Simulation summary

compound, space group, system, method, remark, result
clean (111) surface of copper, -, "surface Cu atom (bonded to 9 Cu, and to C of the adsorbate; 0.1 Å above the adsorbate-free surface's top heavy atom; one of 3 alike) beside reacted CdMe2 (split into CH3Cd (on Cu) and CH3 (on Cu)), surface concentration Γ = 1.14 nm⁻²", r²SCAN on r²SCAN+rVV10 geometries, other products may be lower, "Bader charge of Cu (ground state) 0.12 e; Bader charge of Cu (with the core hole, counting its charge) 0.62 e; range of the initial-state Cu 2p3/2 shifts over the like atoms (highest less lowest) 0.07 eV"
scandium trialuminide, "Pm-3m, cubic", "copper on an aluminum site at a coherent twin boundary (CTB) on (111), mirror twin", r²SCAN (VASP), -, Bader charge of Cu (on the site nearest the fault plane) -1.1 e; shortest Cu-Al distance (on the site nearest the fault plane) 2.645 Å; displacement of Cu off its site (on the site nearest the fault plane) 0.04 Å; Bader charge of Cu (far from the fault) -0.9 e; shortest Cu-Al distance (far from the fault) 2.810 Å; displacement of Cu off its site (far from the fault) 0.02 Å